First-principles data

r2SCAN on HSE06 geometries run on BN (F-43m), C on N's site next to S on N's site, charge +1, spin 1/2, about Cs symmetry, nucleus: C with 4 B at 1.57 to 1.70 Å, part of the defect and with the most spin finished: net unpaired spin inside the atomic Voronoi polyhedron = 0.319 electrons